With HSE06 hybrid DFT, we obtain for hexagonal Be₅BCN₃ [P6̄m2] a theoretical band gap of 2.5 eV.